Simulation summary

[PBEsol] MgLaSn (P6₃/mmc): in-plane ρλ product = 32.40 10⁻¹⁶ Ω m², c-axis resistivity–mean free path product = 12.84 10⁻¹⁶ Ω m², Poisson's ratio (Hill) = 0.219, isotropic aggregate V_P = 4.267 km s⁻¹, polycrystalline transverse sound velocity = 2.558 km s⁻¹, Debye temperature from elastic wave velocities = 281.9 K
[HSE06] AgTi₄ (I4/mmm), sheared by +4.5% between the [100] and [001] axes: calculated band-gap energy = 0.00 eV
[r2SCAN] Ti₃GeO₈ (C2/m): formation energy = -2.92 eV/atom
[PBEsol] MoVN₂ (P-6): DOS within ~0.4 eV of E_F = 0.453 states/eV per atom, Voigt–Reuss–Hill shear modulus = 246.9 GPa, aggregate Young's modulus Y (VRH) = 605.8 GPa, elastic tensor component C11 = 688.0 GPa, elastic tensor component C12 = 178.3 GPa, elastic tensor component C13 = 184.3 GPa
[LDA] Li₂TlAsBr₆ (R-3): volume per atom = 27.8 Å^3/atom
[HSE06] KBaTi₂O₆ (Pmm2): DOS within ~0.2 eV of E_F = 0.279 states/eV per atom
[LAK] Hf₃TiC₄ (Pm-3m): formation energy = -1.00 eV/atom
[r2SCAN] TiPdSn (F-43m), constrained to the HfPdSn lattice: softest optical mode frequency at q = 0 (negative if unstable) = 167.0 1/cm
[PBEsol] WV₄C₅ (P-6m2): density ρ = 7.989 g/cm3, average nearest-neighbor distance = 2.107 angstrom, lattice parameter a = 2.831 angstrom, lattice constant c = 13.41 angstrom, mean V-site bond distance (CN = 6) = 2.103 angstrom
[SCAN+rVV10] Mg₄BrClI₆ (Cm): formation energy = -1.56 eV/atom
[HSE06+BSE] CuCOBr (Pmn2₁): lowest direct exciton binding energy = 2.232 eV, energy of the lowest optically active exciton = 1.754 eV
[PET-MAD-S 1.6 (machine-learned potential)] In6AlSb7 (I-4m2): bulk modulus K = 45 GPa
[r2SCAN] SnSi₂ (I-4m2), at a pressure of 4 GPa (remark: without LO-TO splitting): highest phonon wavenumber at q = 0 (without LO–TO splitting) = 467 1/cm
[MS-B86bl] CaAu₅ (P6/mmm): DOS within ~0.2 eV of E_F = 0.313 states/eV per atom
[r²SCAN+D3(BJ)] Zr₂In (P6₃/mmc): formation energy = -0.37 eV/atom
[TASK] Na₇BiO₆ (R3): m_e* = 0.82 m_0
[HSE03+SOC] La₂OCl (R-3m): DOS within ~0.2 eV of E_F = 0.578 states/eV per atom, Fermi-surface average of v_F = 4.721 10⁵ m/s
[r2SCAN] MgZrNi₂ (P4/mmm): DOS within ~0.2 eV of E_F = 0.631 states/eV per atom, Fermi-surface average of v_F = 4.971 10⁵ m/s, ħω_p (directional average) = 5.464 eV, intraband plasma energy for polarisation parallel to the basal plane = 5.373 eV, intraband plasma frequency ω_p (E ∥ c) = 5.641 eV, ρ × λ (directional average) = 8.863 10⁻¹⁶ Ω m²
[SevenNet-l3i5+D3(BJ) (machine-learned potential)] Te₄Sb₃AsI₄ (Cm): Voigt–Reuss–Hill shear modulus = 8.38 GPa, aggregate Young's modulus Y (VRH) = 22.07 GPa, highest phonon frequency at q = 0 for the cell used in the calculation = 178.1 1/cm, excess enthalpy over a mechanical mixture of P21/m TeAsI and P21/m TeSbI = 4.610 meV per atom, Poisson's ratio (Hill) = 0.317
[PBEsol] Na₂H₆GeO₆ (R-3): softest optical mode frequency at q = 0 (negative if unstable) = 110.1 1/cm, ⟨ε_∞⟩ = 2.812, static refractive index n(0) averaged over directions = 1.677, birefringence Δn (n_e − n_o) = 0.037
[HSEsol] lanthanum lutetium oxide (Pnma): calculated smallest direct gap = 6.378 eV [expt.: optical gap = 5.6 eV (perovskite)]
[PBEsol] Sc2ZrO (P63/mmc): calculated band-gap energy = 0.00 eV
[PBEsol] Nb₂MoPd (P4/mmm): volume per atom = 16.3 Å^3/atom
[PET-OMat-S (machine-learned potential)] Ge₅Si₃ (Cm), +2% equibiaxial strain in (010), other strain components zero: strain energy per atom = 9.310 meV per atom, mean in-plane normal stress in the tension-positive convention = 3.158 GPa